First-principles data

An In atom (bonded to 5 O; to 6 O without the defect; 2.49 Å from the defect) at an O vacancy (charge +2; the missing O was bonded to 4 In; nearest metals In at 2.3 Å, In at 2.4 Å, In at 2.5 Å, In at 2.6 Å and In at 3.6 Å) in amorphous In-Ga-Zn oxide (In:Ga:Zn = 3:1:1) was studied in DFT-r2SCAN (remark: not checked against measurements; a learned potential made the glass; without the cell's charged background, about 0.2 eV higher per unit of positive charge; with the core hole its sign may differ), where its In 1s binding energy shift in the initial-state approximation, relative to the In mean in the pristine film equals 0.35 eV and its initial-state In 1s core-level binding energy shift relative to the same atom in the defect-free structure equals 0.32 eV.

Within DFT-r2SCAN, an In atom (bonded to 5 O; 3.18 Å from the defect) at interstitial H (charge -1; as a hydroxyl; nearest metals Ga at 2.5 Å, In at 2.6 Å, In at 2.7 Å, Ga at 2.8 Å and In at 3.1 Å) in amorphous In-Ga-Zn oxide (In:Ga:Zn = 4:1:1) (remark: not checked against measurements; a learned potential made the glass; metals trap two of the electrons, and in HSE06 such forms are almost never as stable as charge +1; includes a lasting rearrangement of the glass; without the cell's charged background, about 0.2 eV higher per unit of positive charge; with the core hole its sign may differ) is found to have an In 1s binding energy shift in the initial-state approximation, relative to the In mean in the pristine film of -0.31 eV and an initial-state In 1s core-level binding energy shift relative to the same atom in the defect-free structure of -0.50 eV.

Within DFT-r2SCAN, an In atom (bonded to 6 O; 3.72 Å from the defect) at interstitial H (charge -1; as H on metal; nearest metals Ga at 1.8 Å, In at 1.9 Å, Ga at 2.8 Å, In at 3.1 Å and In at 3.3 Å) in amorphous phase of In-Ga-Zn-O with 2:2:1 cation stoichiometry (remark: not checked against measurements; a learned potential made the glass; usually not the lowest form at this charge; without the cell's charged background, about 0.2 eV higher per unit of positive charge; with the core hole its sign may differ) is found to have an In 1s binding energy shift in the initial-state approximation, relative to the In mean in the pristine film of -0.49 eV and an initial-state In 1s core-level binding energy shift relative to the same atom in the defect-free structure of -0.11 eV.

An In atom (bonded to 4 O; 3.31 Å from the defect) at interstitial H (charge -1; as H on metal; nearest metals In at 1.8 Å, Ga at 2.7 Å, Zn at 2.8 Å, Ga at 3.1 Å and In at 3.3 Å) in amorphous InGaZnO4 of low density (4.75 g/cm³) was studied in DFT-r2SCAN (remark: not checked against measurements; a learned potential made the glass; usually not the lowest form at this charge; without the cell's charged background, about 0.2 eV higher per unit of positive charge; with the core hole its sign may differ), where its In 1s binding energy shift in the initial-state approximation, relative to the In mean in the pristine film equals 0.25 eV and its initial-state In 1s core-level binding energy shift relative to the same atom in the defect-free structure equals 0.03 eV.

An In atom (bonded to 5 O; 3.82 Å from the defect) at an O vacancy holding one H (charge +1; as H on metal; the missing O was bonded to 3 In and 1 Zn; nearest metals Zn at 1.9 Å, In at 2.2 Å, In at 2.4 Å, In at 2.6 Å and In at 3.5 Å) in amorphous phase of In-Ga-Zn-O with 2:1:1 cation stoichiometry was studied in DFT-r2SCAN (remark: not checked against measurements; a learned potential made the glass; without the cell's charged background, about 0.2 eV higher per unit of positive charge; with the core hole its sign may differ), where its In 1s binding energy shift in the initial-state approximation, relative to the In mean in the pristine film equals 0.06 eV and its initial-state In 1s core-level binding energy shift relative to the same atom in the defect-free structure equals 0.00 eV.

An In atom (bonded to 6 O; 2.62 Å from the defect) at interstitial H (charge +1; as a hydroxyl; nearest metals Zn at 2.3 Å, Zn at 2.4 Å, In at 2.6 Å, In at 2.6 Å and In at 2.8 Å) in amorphous phase of In-Ga-Zn-O with 3:1:2 cation stoichiometry was studied in DFT-r2SCAN (remark: not checked against measurements; a learned potential made the glass; without the cell's charged background, about 0.2 eV higher per unit of positive charge; with the core hole its sign may differ), where its In 1s binding energy shift in the initial-state approximation, relative to the In mean in the pristine film equals -0.07 eV and its initial-state In 1s core-level binding energy shift relative to the same atom in the defect-free structure equals 0.17 eV.

Within DFT-r2SCAN, an In atom (bonded to 6 O; to 5 O without the defect; 2.62 Å from the defect) at interstitial H (charge -1; as a hydroxyl; nearest metals Zn at 2.2 Å, Zn at 2.3 Å, In at 2.5 Å, In at 2.6 Å and In at 2.6 Å) in amorphous In-Zn oxide (In:Zn = 1:3) (remark: not checked against measurements; a learned potential made the glass; it may ionize in a larger cell; metals trap two of the electrons, and in HSE06 such forms are almost never as stable as charge +1; includes a lasting rearrangement of the glass; without the cell's charged background, about 0.2 eV higher per unit of positive charge; with the core hole its sign may differ) is found to have an In 1s binding energy shift in the initial-state approximation, relative to the In mean in the pristine film of -0.45 eV and an initial-state In 1s core-level binding energy shift relative to the same atom in the defect-free structure of -0.44 eV.

Within DFT-r2SCAN, an In atom (bonded to 5 O; 3.36 Å from the defect) at interstitial H (charge -1; as a hydroxyl; nearest metals Zn at 2.6 Å, In at 2.7 Å, In at 2.7 Å, Zn at 2.9 Å and In at 2.9 Å) in amorphous phase of In-Ga-Zn-O with 2:1:2 cation stoichiometry (remark: not checked against measurements; a learned potential made the glass; it may ionize in a larger cell; metals trap two of the electrons, and in HSE06 such forms are almost never as stable as charge +1; without the cell's charged background, about 0.2 eV higher per unit of positive charge; with the core hole its sign may differ) is found to have an In 1s binding energy shift in the initial-state approximation, relative to the In mean in the pristine film of 0.25 eV and an initial-state In 1s core-level binding energy shift relative to the same atom in the defect-free structure of 0.04 eV.

An In atom (bonded to 5 O; 3.12 Å from the defect) at interstitial H (charge +1; as a hydroxyl; nearest metals In at 2.6 Å, In at 2.6 Å, Ga at 2.7 Å, In at 3.1 Å and Zn at 3.2 Å) in amorphous phase of In-Ga-Zn-O with 10:1:1 cation stoichiometry was studied in DFT-r2SCAN (remark: not checked against measurements; a learned potential made the glass; without the cell's charged background, about 0.2 eV higher per unit of positive charge; with the core hole its sign may differ), where its In 1s binding energy shift in the initial-state approximation, relative to the In mean in the pristine film equals -0.14 eV and its initial-state In 1s core-level binding energy shift relative to the same atom in the defect-free structure equals 0.08 eV.

An In atom (neighbours O at 2.08, 2.13, 2.31, 2.40 and 2.61 Å; H at 1.81 Å; nearest metal In at 3.22 Å; 1.81 Å from the defect) at an O vacancy holding one H (charge +1; as H on metal; the missing O was bonded to 3 In; nearest metals In at 1.9 Å, In at 2.3 Å, In at 2.4 Å, In at 3.4 Å and In at 4.0 Å) in In$_{2}$O$_{3}$ with an amorphous structure was studied in DFT-r2SCAN (remark: not checked against measurements; a learned potential made the glass; without the cell's charged background, about 0.2 eV higher per unit of positive charge; with the core hole its sign may differ), where its In 1s binding energy shift in the initial-state approximation, relative to the In mean in the pristine film equals 0.67 eV and its initial-state In 1s core-level binding energy shift relative to the same atom in the defect-free structure equals 0.46 eV.

An In atom (neighbours O at 2.13, 2.15, 2.18, 2.19 and 2.46 Å; H at 1.86 Å; nearest metal Zn at 3.10 Å; 1.86 Å from the defect) at interstitial H (charge -1; as H on metal; nearest metals In at 1.9 Å, In at 1.9 Å, In at 3.1 Å, Zn at 3.1 Å and Zn at 3.2 Å) in amorphous In-Zn oxide (In:Zn = 1:2) was studied in DFT-r2SCAN (remark: not checked against measurements; a learned potential made the glass; usually not the lowest form at this charge; without the cell's charged background, about 0.2 eV higher per unit of positive charge; with the core hole its sign may differ), where its In 1s binding energy shift in the initial-state approximation, relative to the In mean in the pristine film equals 0.30 eV and its initial-state In 1s core-level binding energy shift relative to the same atom in the defect-free structure equals -0.13 eV.

Within DFT-r2SCAN, an In atom (bonded to 6 O; 3.25 Å from the defect) at interstitial H (charge +1; as a hydroxyl; nearest metals In at 2.5 Å, In at 2.6 Å, In at 2.8 Å, In at 2.9 Å and In at 2.9 Å) in amorphous In-Ga-O with In:Ga = 3:1 (remark: not checked against measurements; a learned potential made the glass; without the cell's charged background, about 0.2 eV higher per unit of positive charge; with the core hole its sign may differ) is found to have an In 1s binding energy shift in the initial-state approximation, relative to the In mean in the pristine film of 0.08 eV and an initial-state In 1s core-level binding energy shift relative to the same atom in the defect-free structure of 0.07 eV.

An In atom (bonded to 5 O; 3.51 Å from the defect) at interstitial H (charge -1; as H on metal; nearest metals In at 1.7 Å, In at 2.0 Å, Ga at 3.2 Å, Ga at 3.5 Å and In at 3.5 Å) in amorphous In-Ga-O with In:Ga = 1:1 was studied in DFT-r2SCAN (remark: not checked against measurements; a learned potential made the glass; usually not the lowest form at this charge; includes a lasting rearrangement of the glass; without the cell's charged background, about 0.2 eV higher per unit of positive charge; with the core hole its sign may differ), where its In 1s binding energy shift in the initial-state approximation, relative to the In mean in the pristine film equals -0.31 eV and its initial-state In 1s core-level binding energy shift relative to the same atom in the defect-free structure equals 0.03 eV.

An In atom (bonded to 5 O; 3.48 Å from the defect) at an O vacancy holding one H (charge +1; as H on metal; the missing O was bonded to 2 In and 2 Ga; nearest metals Ga at 1.8 Å, Ga at 2.2 Å, In at 2.3 Å, In at 2.7 Å and Ga at 3.5 Å) in amorphous In-Ga-O with In:Ga = 1:2 was studied in DFT-r2SCAN (remark: not checked against measurements; a learned potential made the glass; includes a lasting rearrangement of the glass; without the cell's charged background, about 0.2 eV higher per unit of positive charge; with the core hole its sign may differ), where its In 1s binding energy shift in the initial-state approximation, relative to the In mean in the pristine film equals 0.22 eV and its initial-state In 1s core-level binding energy shift relative to the same atom in the defect-free structure equals 0.28 eV.

An In atom (with a share of the trapped electrons; neighbours O at 2.23, 2.24 and 2.33 Å; nearest metal Zn at 3.00 Å; 2.3 Å from the defect) at an O vacancy holding one H (charge -1; as H on metal; the missing O was bonded to 3 In and 1 Ga; nearest metals Ga at 2.3 Å, In at 2.3 Å, In at 2.4 Å, In at 2.5 Å and Zn at 3.1 Å) in amorphous In-Ga-Zn oxide (In:Ga:Zn = 1:2:1) was studied in DFT-r2SCAN (remark: not checked against measurements; a learned potential made the glass; it may ionize in a larger cell; metals trap two of the electrons, and in HSE06 such forms are almost never as stable as charge +1; includes a lasting rearrangement of the glass; without the cell's charged background, about 0.2 eV higher per unit of positive charge; with the core hole its sign may differ), where its In 1s binding energy shift in the initial-state approximation, relative to the In mean in the pristine film equals 0.04 eV and its initial-state In 1s core-level binding energy shift relative to the same atom in the defect-free structure equals -0.64 eV.

An In atom (with a share of the trapped electrons; neighbours O at 2.10, 2.11, 2.28 and 2.30 Å; nearest metal In at 2.80 Å; 2.7 Å from the defect) at interstitial H (charge -1; as a hydroxyl; nearest metals Ga at 2.4 Å, Ga at 2.6 Å, Zn at 2.6 Å, In at 2.7 Å and In at 2.8 Å) in amorphous phase of In-Ga-Zn-O with 5:1:3 cation stoichiometry was studied in DFT-r2SCAN (remark: not checked against measurements; a learned potential made the glass; it may ionize in a larger cell; metals trap two of the electrons, and in HSE06 such forms are almost never as stable as charge +1; includes a lasting rearrangement of the glass; without the cell's charged background, about 0.2 eV higher per unit of positive charge; with the core hole its sign may differ), where its In 1s binding energy shift in the initial-state approximation, relative to the In mean in the pristine film equals 0.31 eV and its initial-state In 1s core-level binding energy shift relative to the same atom in the defect-free structure equals 0.16 eV.

Within DFT-r2SCAN, an In atom (bonded to 6 O; 3.58 Å from the defect) at interstitial H (charge -1; as H on metal; nearest metals In at 1.8 Å, In at 2.1 Å, Ga at 2.9 Å, In at 3.0 Å and Ga at 3.4 Å) in amorphous phase of In-Ga-Zn-O with 2:3:1 cation stoichiometry (remark: not checked against measurements; a learned potential made the glass; usually not the lowest form at this charge; without the cell's charged background, about 0.2 eV higher per unit of positive charge; with the core hole its sign may differ) is found to have an In 1s binding energy shift in the initial-state approximation, relative to the In mean in the pristine film of 0.23 eV and an initial-state In 1s core-level binding energy shift relative to the same atom in the defect-free structure of -0.12 eV.

An In atom (bonded to 5 O and 1 H; to 6 O without the defect; 2.09 Å from the defect) at an O vacancy holding two H (charge +2; as one H on metal and a hydroxyl; the missing O was bonded to 3 In; nearest metals In at 2.0 Å, In at 2.3 Å, In at 2.6 Å, In at 2.9 Å and In at 3.3 Å) in amorphous phase of In-Ga-Zn-O with 5:1:6 cation stoichiometry was studied in DFT-r2SCAN (remark: not checked against measurements; a learned potential made the glass; without the cell's charged background, about 0.2 eV higher per unit of positive charge; with the core hole its sign may differ), where its In 1s binding energy shift in the initial-state approximation, relative to the In mean in the pristine film equals 0.19 eV and its initial-state In 1s core-level binding energy shift relative to the same atom in the defect-free structure equals 0.48 eV.

An In atom (bonded to 5 O; 2.14 Å from the defect) at an O vacancy (charge +2; the missing O was bonded to 3 In; nearest metals In at 1.9 Å, In at 2.1 Å, In at 2.6 Å, Zn at 2.9 Å and Zn at 3.3 Å) in amorphous In-Zn oxide (In:Zn = 1:1) was studied in DFT-r2SCAN (remark: not checked against measurements; a learned potential made the glass; without the cell's charged background, about 0.2 eV higher per unit of positive charge; with the core hole its sign may differ), where its In 1s binding energy shift in the initial-state approximation, relative to the In mean in the pristine film equals 0.50 eV and its initial-state In 1s core-level binding energy shift relative to the same atom in the defect-free structure equals 0.03 eV.

Within DFT-r2SCAN, an In atom (bonded to 4 O; 3.40 Å from the defect) at an O vacancy holding one H (charge +1; as H on metal; the missing O was bonded to 4 Zn; nearest metals Zn at 1.9 Å, Zn at 2.1 Å, Zn at 2.4 Å, Zn at 2.8 Å and Zn at 2.9 Å) in amorphous In-Ga-Zn oxide (In:Ga:Zn = 1:1:4) (remark: not checked against measurements; a learned potential made the glass; without the cell's charged background, about 0.2 eV higher per unit of positive charge; with the core hole its sign may differ) is found to have an In 1s binding energy shift in the initial-state approximation, relative to the In mean in the pristine film of -0.12 eV and an initial-state In 1s core-level binding energy shift relative to the same atom in the defect-free structure of -0.09 eV.

Within DFT-r2SCAN, an In atom (bonded to 6 O; 3.67 Å from the defect) at an O vacancy holding one H (charge -1; as H on metal; the missing O was bonded to 2 In and 1 Zn; nearest metals In at 1.7 Å, In at 2.1 Å, Zn at 2.1 Å, In at 3.4 Å and In at 3.5 Å) in amorphous In-Ga-Zn oxide (In:Ga:Zn = 4:2:3) (remark: not checked against measurements; a learned potential made the glass; metals trap two of the electrons, and in HSE06 such forms are almost never as stable as charge +1; without the cell's charged background, about 0.2 eV higher per unit of positive charge; with the core hole its sign may differ) is found to have an In 1s binding energy shift in the initial-state approximation, relative to the In mean in the pristine film of 0.05 eV and an initial-state In 1s core-level binding energy shift relative to the same atom in the defect-free structure of -0.01 eV.

An In atom (with a share of the trapped electrons; neighbours O at 2.14, 2.19, 2.31 and 2.36 Å; nearest metal In at 2.84 Å; 1.7 Å from the defect) at an O vacancy (charge 0; the missing O was bonded to 2 In and 1 Ga; nearest metals In at 1.7 Å, In at 1.7 Å, Ga at 2.6 Å, Ga at 3.1 Å and Ga at 3.3 Å) in amorphous In-Ga oxide (In:Ga = 2:1) was studied in DFT-r2SCAN (remark: not checked against measurements; a learned potential made the glass; it may ionize in a larger cell; with the core hole its sign may differ), where its In 1s binding energy shift in the initial-state approximation, relative to the In mean in the pristine film equals 0.01 eV and its initial-state In 1s core-level binding energy shift relative to the same atom in the defect-free structure equals 0.14 eV.

An In atom (bonded to 6 O; 3.77 Å from the defect) at an O vacancy (charge 0; the missing O was bonded to 2 In and 1 Ga; nearest metals In at 1.8 Å, In at 2.3 Å, Ga at 2.6 Å, Ga at 3.0 Å and Ga at 3.3 Å) in amorphous In-Ga-Zn oxide (In:Ga:Zn = 3:2:1) was studied in DFT-r2SCAN (remark: not checked against measurements; a learned potential made the glass; it may ionize in a larger cell; with the core hole its sign may differ), where its In 1s binding energy shift in the initial-state approximation, relative to the In mean in the pristine film equals -0.18 eV and its initial-state In 1s core-level binding energy shift relative to the same atom in the defect-free structure equals 0.02 eV.

Within DFT-r2SCAN, an In atom (bonded to 5 O; 3.86 Å from the defect) at an O vacancy (charge 0; the missing O was bonded to 1 In, 2 Ga and 1 Zn; nearest metals Ga at 1.5 Å, In at 1.9 Å, Zn at 2.0 Å, Ga at 2.4 Å and In at 3.2 Å) in amorphous phase of In-Ga-Zn-O with 2:1:3 cation stoichiometry (remark: not checked against measurements; a learned potential made the glass; with the core hole its sign may differ) is found to have an In 1s binding energy shift in the initial-state approximation, relative to the In mean in the pristine film of 0.23 eV and an initial-state In 1s core-level binding energy shift relative to the same atom in the defect-free structure of -0.09 eV.